N at the (11-23)[1-100] symmetric tilt grain boundary in hcp Ru (interstitial, 1.21 solute atoms per nm²) was studied in DFT-r2SCAN, where its shortest N-Ru distance equals 1.98 Å, its Bader charge of the N solute equals -1.05 e and its expansion normal to the boundary, relative to the clean one equals 0.07 Å.